Simulation summary

rev-vdW-DF2 predicts that Ru(cyclo[C(CHCH3)CHCHCHCH])(EtCp) adsorbed on Ru(0001) (remark: this method missed its lab check) has a formation energy w.r.t. Ru(s) + CH4(g) + H2(g) of 11.26 eV.